Simulation summary

Within r²SCAN+rVV10, Ag2CdIBr3 in P1 is found to have an electrons per atom (filled shells, Br 4p) of 5.6 and a band centre from the valence band top (filled shells, Br 4p) of -2.47 eV. Co2CuSnGe in Pmma was studied in r²SCAN, where its electrons per atom (filled shells, Co 3d) equals 8.0, its band centre from the Fermi level (filled shells, Co 3d) equals -1.89 eV, its electrons per atom (filled shells, Cu 3d) equals 9.7, its band centre from the Fermi level (filled shells, Cu 3d) equals -3.30 eV, its electrons per atom (filled shells, Sn 5s) equals 1.4 and its band centre from the Fermi level (filled shells, Sn 5s) equals -8.24 eV. Within r²SCAN, Fe4Co8Ga3Si in R-3m is found to have an electrons per atom (filled shells, Fe 3d) of 6.6, a band centre from the Fermi level (filled shells, Fe 3d) of -3.31 eV, an electrons per atom (filled shells, Co 3d) of 7.9, a band centre from the Fermi level (filled shells, Co 3d) of -2.21 eV, an electrons per atom (filled shells, Ga 4s) of 1.3 and a band centre from the Fermi level (filled shells, Ga 4s) of -7.85 eV. Within r²SCAN+U, Ba2Ta3WO12 in R-3m is found to have an electrons per atom (filled shells, O 2p) of 5.0 and a band centre from the valence band top (filled shells, O 2p) of -4.13 eV. Within r²SCAN, Sc5PtAg4 in P4/mmm is found to have an electrons per atom (filled shells, Sc 3d) of 1.8, a band centre from the Fermi level (filled shells, Sc 3d) of -2.02 eV, an electrons per atom (filled shells, Pt 5d) of 9.0, a band centre from the Fermi level (filled shells, Pt 5d) of -3.81 eV, an electrons per atom (filled shells, Ag 4d) of 9.7 and a band centre from the Fermi level (filled shells, Ag 4d) of -5.36 eV. Within r²SCAN, ScMo in Imma is found to have an electrons per atom (filled shells, Sc 3d) of 1.8, a band centre from the Fermi level (filled shells, Sc 3d) of -1.49 eV, an electrons per atom (filled shells, Mo 4d) of 5.4 and a band centre from the Fermi level (filled shells, Mo 4d) of -2.02 eV. La2Pd2Sn in Immm was studied in r²SCAN, where its electrons per atom (filled shells, Sn 5s) equals 1.3, its band centre from the Fermi level (filled shells, Sn 5s) equals -7.54 eV, its electrons per atom (filled shells, Sn 5p) equals 2.9 and its band centre from the Fermi level (filled shells, Sn 5p) equals -2.21 eV. Ti2MnGa2 in P4/mbm was studied in r²SCAN, where its electrons per atom (filled shells, Ga 4p) equals 2.6 and its band centre from the Fermi level (filled shells, Ga 4p) equals -2.76 eV. Sc6RhPd2 in Immm was studied in r²SCAN, where its electrons per atom (filled shells, Sc 3d) equals 1.8, its band centre from the Fermi level (filled shells, Sc 3d) equals -1.55 eV, its electrons per atom (filled shells, Rh 4d) equals 8.4, its band centre from the Fermi level (filled shells, Rh 4d) equals -2.66 eV, its electrons per atom (filled shells, Pd 4d) equals 9.3 and its band centre from the Fermi level (filled shells, Pd 4d) equals -3.99 eV. AcCuZnP2 in P3m1 was studied in r²SCAN, where its electrons per atom (filled shells, Ac 6d) equals 2.2, its electrons per atom (filled shells, Ac 5f) equals 0.5, its band centre from the valence band top (filled shells, Ac 5f) equals -3.52 eV, its electrons per atom (filled shells, Cu 3d) equals 9.7, its band centre from the valence band top (filled shells, Cu 3d) equals -2.77 eV and its electrons per atom (filled shells, Zn 3d) equals 10. Within r²SCAN, Sc2Pd8As in P4/mmm is found to have an electrons per atom (filled shells, Sc 3d) of 1.7, a band centre from the Fermi level (filled shells, Sc 3d) of -2.75 eV, an electrons per atom (filled shells, Pd 4d) of 9.3, a band centre from the Fermi level (filled shells, Pd 4d) of -3.11 eV, an electrons per atom (filled shells, As 4s) of 1.6 and a band centre from the Fermi level (filled shells, As 4s) of -12.37 eV. Within r²SCAN, Ra2AcBiO6 in R-3 is found to have an electrons per atom (filled shells, Bi 6s) of 1.0, a band centre from the valence band top (filled shells, Bi 6s) of -7.85 eV, an electrons per atom (filled shells, Bi 6p) of 1.2, a band centre from the valence band top (filled shells, Bi 6p) of -3.29 eV, an electrons per atom (filled shells, Ac 6d) of 1.3 and a band centre from the valence band top (filled shells, Ac 6d) of -2.19 eV. Within r²SCAN, Sc2IrPt3Ge4 in P-4m2 is found to have an electrons per atom (filled shells, Ge 4s) of 1.4, a band centre from the Fermi level (filled shells, Ge 4s) of -9.53 eV, an electrons per atom (filled shells, Ge 4p) of 2.9 and a band centre from the Fermi level (filled shells, Ge 4p) of -4.35 eV. Within r²SCAN, EuAg2Al3 in P6/mmm is found to have an electrons per atom (filled shells, Eu 5d) of 1.9, a band centre from the Fermi level (filled shells, Eu 5d) of -2.66 eV, an electrons per atom (filled shells, Eu 4f) of 6.8, a band centre from the Fermi level (filled shells, Eu 4f) of -0.35 eV, an electrons per atom (filled shells, Ag 4d) of 9.7 and a band centre from the Fermi level (filled shells, Ag 4d) of -5.80 eV. Within r²SCAN, Ba14Ir3Au6 in P3m1 is found to have an electrons per atom (filled shells, Ba 5p) of 6.0, a band centre from the Fermi level (filled shells, Ba 5p) of -14.22 eV, an electrons per atom (filled shells, Ir 5d) of 8.8, a band centre from the Fermi level (filled shells, Ir 5d) of -2.03 eV, an electrons per atom (filled shells, Au 5d) of 9.9 and a band centre from the Fermi level (filled shells, Au 5d) of -4.66 eV. Within r²SCAN, Ti3RhAl2C in Fd-3m is found to have an electrons per atom (filled shells, C 2p) of 3.4 and a band centre from the Fermi level (filled shells, C 2p) of -3.26 eV.